DFT results

Q: What does r²SCAN+D3(BJ) give for YBO2Se (Cmc21, #36)?
A: The me* is 1.16 m0.

Q: What does PBEsol give for Ca4NPSe (Cmcm, #63)?
A: The me* is 0.36 m0.

Task: estimate the HISS result for PbCdSSe (P63mc, #186).
Answer: me* 0.48 m0

Task: estimate the PBEsol result for PbZnCd2Se2Te2 (Cm).
Answer: me* 0.19 m0

Task: estimate the HSE06 result for LaAlSe2 (Pmn21).
Answer: me* 0.61 m0

Q: What does r2SCAN give for ZnAgAsO4 (Cmcm)?
A: The me* is 0.29 m0.

Task: estimate the HSE03+SOC result for Al3BP3N (Pmm2, #25).
Answer: me* 0.61 m0

Q: What does PBEsol give for MgZnSe2 (I-42d)?
A: The me* is 0.14 m0.

Q: What does LDA give for Ag2AlBTe3Se (P1, #1)?
A: The me* is 0.12 m0.

Task: estimate the r²SCAN+D3(BJ)-ATM result for MgSc2ZrN4 (I-42m, #121).
Answer: me* 1.52 m0

Task: estimate the r2SCAN result for HfPtTi2S8 (P3m1, #156).
Answer: me* 0.92 m0

Task: estimate the LDA result for Pb5S2Se3 (R3m, #160).
Answer: me* 0.35 m0

Q: What does LDA give for Ca2In2S5 (P-3m1, #164)?
A: The me* is 0.17 m0.

Task: estimate the WC result for Mg2TeSe (P4/nmm, #129) (2/2 superlattice).
Answer: me* 0.25 m0

Q: What does PBEsol give for Hf2TiRu3Fe3Si3 (Imm2, #44) (remark: doubtful: the gap is so narrow that the bands may be inverted)?
A: The me* is 0.98 m0.

Task: estimate the r²SCAN+rVV10 result for CaPbSeO6 (P312).
Answer: me* 0.40 m0

Q: What does optPBE-vdW give for Li2NbSbO6 (R-3)?
A: The me* is 0.70 m0.

Q: What does TASK give for AgTl2GaF6 (P-3m1)?
A: The me* is 0.79 m0.

Q: What does PBEsol give for In3BP4 (P-4m2, #115) (remark: doubtful: the gap is so narrow that the bands may be inverted)?
A: The me* is 0.25 m0.

Q: What does mBJ give for CsScC2S6 (R-3, #148) (remark: doubtful)?
A: The me* is 1.01 m0.

Task: estimate the r2SCAN result for CaSiGeO5 (C2/c, #15).
Answer: me* 0.47 m0

Q: What does r²SCAN+D3(BJ) give for CdIn2TeSSe2 (P1, #1)?
A: The me* is 0.15 m0.

Task: estimate the r2SCAN result for Ba2SrTi3O9 (P3m1).
Answer: me* 0.87 m0

Q: What does PBEsol give for Cd2Zn3S3Te2 (Cm, #8)?
A: The me* is 0.10 m0.